Calculated properties

| crystal | space group | method | formation energy per atom [eV atom⁻¹] |
|---|---|---|---|
| CdNb2O6 | C2/m, No. 12 | HSE06 hybrid DFT | -2.45 |